Calculated properties

r2SCAN+U run on SrNi(CO3)2 [R-3, #148] finished: mean Bader charge (Sr) = 1.70 e, mean Bader charge (Ni) = 1.44 e, mean Bader charge (C) = 2.36 e, mean Bader charge (O) = -1.31 e
r2SCAN+rVV10 run on K2NbCl6 [P4/mnc, #128] finished: electron mass (in the ab plane) = 3.4 m_e, electron mass (along c) = 2.5 m_e
r²SCAN run on V3Al2C [P4132] finished: mean Bader charge (V) = 0.77 e, mean Bader charge (C) = -1.83 e
r²SCAN run on Ta2CrRh [P4/mmm] finished: states at Fermi level with spin-orbit coupling = 0.74 per eV per atom, cohesive energy with spin-orbit coupling = 6.20 eV/atom